Calculated properties

decomposition of adsorbed Mo(CO)2(NO) to adsorbed Mo(CO)(NO) and adsorbed CO on the Mo(321) surface
functional: optB88-vdW//rev-vdW-DF2
remark: the same calculation in rev-vdW-DF2 missed its lab check; the saddle has no imaginary mode on a rigid slab
activation barrier from the adsorbed reactant: 0.54 eV

IrCl* → Ir* + Cl* on Ir(111)
functional: RPBE//rev-vdW-DF2
activation barrier from the adsorbed reactant: 1.41 eV

BH2OC(CF3)(CHC(CF3)(O))(ads) → BHOC(CF3)(CHC(CF3)(O))(ads) + H(ads) on Cu(111)
functional: r²SCAN+rVV10//rev-vdW-DF2
remark: the same calculation in rev-vdW-DF2 missed its lab check
activation barrier from the adsorbed reactant: 0.28 eV
energy of the transition state relative to the gas-phase reactant: -0.67 eV

cleavage of hydrogen from surface-bound CNH2, with CNH and H both staying adsorbed, on θ-CuAl2(001) terminated by aluminum
functional: optB88-vdW//rev-vdW-DF2
remark: the same calculation in rev-vdW-DF2 missed its lab check
activation barrier from the adsorbed reactant: 1.20 eV

Cl-transfer step from adsorbed SiHCl2 to the Ru(0001) surface, SiHCl2* → SiHCl* + Cl*
functional: rev-vdW-DF2
remark: this method missed its lab check; the barrier may be far too high, as the path may not begin at the reactant's lowest pose
activation barrier from the adsorbed reactant: 0.57 eV

H-transfer step from adsorbed CH3CH2O to the Rh(111) surface, CH3CH2O* → CH3CHO* + H*
functional: rev-vdW-DF2
remark: this method missed its lab check
activation barrier from the adsorbed reactant: 0.58 eV

CH3CH2CH2* → CH3CH2CH* + H* on the N-terminated ε-TaN(10-11) surface
functional: rev-vdW-DF2
remark: this method missed its lab check
activation barrier from the adsorbed reactant: 0.82 eV

the reaction AlF* → Al* + F* on Al/Co-terminated CoAl(110)
functional: RPBE//rev-vdW-DF2
activation barrier from the adsorbed reactant: 1.70 eV
energy of the transition state relative to the gas-phase reactant: -0.85 eV

loss of one H atom from adsorbed CH3CH2CH3 to the Co/Si-terminated CoSi(100) surface, leaving CH3CH2CH2* and H*
functional: r²SCAN+rVV10//rev-vdW-DF2
remark: the same calculation in rev-vdW-DF2 missed its lab check; the slab's lower magnetic state isn't used
activation barrier from the adsorbed reactant: 0.68 eV
energy of the transition state relative to the gas-phase reactant: 0.14 eV

reaction SiClI(a) → SiI(a) + Cl(a) on IrSi(011), Si termination, b < a < c axis convention
functional: rev-vdW-DF2
remark: this method missed its lab check
activation barrier from the adsorbed reactant: 0.46 eV

decomposition of SiF3* into SiF2* and F* over Si/Ti-terminated TiSi2(131) in the C54 phase (lattice constants ordered a < b < c)
functional: optB88-vdW//rev-vdW-DF2
remark: the same calculation in rev-vdW-DF2 missed its lab check
activation barrier from the adsorbed reactant: 0.12 eV

the reaction SiBr2N(CH3)2* → N(CH3)2* + SiBr2* on Si-terminated hexagonal MoSi2(10-11)
functional: RPBE//rev-vdW-DF2
remark: the saddle has no imaginary mode on a rigid slab; the barrier may be too low, as DFT didn't follow the whole path
activation barrier from the adsorbed reactant: 0.42 eV

the reaction HCHO* → HCO* + H* on Al-terminated RuAl(100)
functional: optB88-vdW//rev-vdW-DF2
remark: the same calculation in rev-vdW-DF2 missed its lab check
activation barrier from the adsorbed reactant: 0.84 eV
energy of the transition state relative to the gas-phase reactant: -1.17 eV

SiH3N(C(CH3)(NCH3))(CH3)* → SiH2N(C(CH3)(NCH3))(CH3)* + H* on the Si-terminated NiSi2(111) surface
functional: optB88-vdW//rev-vdW-DF2
remark: the same calculation in rev-vdW-DF2 missed its lab check; it probably has a faster way to split
activation barrier from the adsorbed reactant: 0.20 eV
energy of the transition state relative to the gas-phase reactant: -0.97 eV

surface dissociation of adsorbed I2 to 2 adsorbed I atoms on the silicon-terminated (10-12) facet of NbSi2
functional: optB88-vdW//rev-vdW-DF2
remark: the same calculation in rev-vdW-DF2 missed its lab check; the saddle is mainly another motion than the bond's breaking
activation barrier from the adsorbed reactant: 0.02 eV
energy of the transition state relative to the gas-phase reactant: -0.74 eV

H atom transfer from adsorbed SiH2F2 to the Si-terminated (112) surface of tetragonal WSi2, leaving SiHF2*
functional: optB88-vdW//rev-vdW-DF2
remark: the same calculation in rev-vdW-DF2 missed its lab check
activation barrier from the adsorbed reactant: 0.51 eV
energy of the transition state relative to the gas-phase reactant: 0.20 eV

I atom transfer from adsorbed SiICH3 to the Si-terminated Mo3Si(110) surface, leaving SiCH3*
functional: rev-vdW-DF2
remark: this method missed its lab check
activation barrier from the adsorbed reactant: 0.06 eV

the reaction CH3NH2* → CH3NH* + H* on Co(0001)
functional: rev-vdW-DF2
remark: this method missed its lab check
activation barrier from the adsorbed reactant: 1.12 eV
energy of the transition state relative to the gas-phase reactant: 0.05 eV

the reaction Al(CH3CH(CH3)O)Cl2* → AlCl2* + CH3CH(CH3)O* on Al-terminated γ-TiAl(110)
functional: optB88-vdW//rev-vdW-DF2
remark: the same calculation in rev-vdW-DF2 missed its lab check
activation barrier from the adsorbed reactant: 0.86 eV
energy of the transition state relative to the gas-phase reactant: -1.81 eV

the reaction SiFI3* → SiI3* + F* on Ni/Si-terminated NiSi(111)
functional: rev-vdW-DF2
remark: this method missed its lab check; the path may rise further; only an estimate, as no saddle converged; further bonds break past the saddle
activation barrier from the adsorbed reactant: 0.29 eV
energy of the transition state relative to the gas-phase reactant: -0.43 eV

*Co(CH2CHCH2)(CO)3 → *Co(CH2CHCH2)(CO)2 + *CO on the Si-terminated (111) facet of CoSi2
functional: optB88-vdW//rev-vdW-DF2
remark: the same calculation in rev-vdW-DF2 missed its lab check; an adsorbed state has a lower form, perhaps behind a barrier
activation barrier from the adsorbed reactant: 0.43 eV

loss of one H atom from adsorbed CH3CH2CH2CH to the Al/Ir-terminated IrAl(110) surface, leaving CH3CH2CH2C* and H*
functional: optB88-vdW//rev-vdW-DF2
remark: the same calculation in rev-vdW-DF2 missed its lab check
activation barrier from the adsorbed reactant: 0.61 eV

MoO(NH3)Cl3* decomposition to MoO(NH2)Cl3* + H* over Mo/N-terminated β-Mo2N(001)
functional: rev-vdW-DF2
remark: this method missed its lab check
activation barrier from the adsorbed reactant: 1.37 eV

splitting of Al(C2H5)2Cl* into Al(C2H5)Cl* + C2H5* on the mixed aluminum/nickel-terminated NiAl(110) surface
functional: RPBE//rev-vdW-DF2
activation barrier from the adsorbed reactant: 0.39 eV
energy of the transition state relative to the gas-phase reactant: 0.15 eV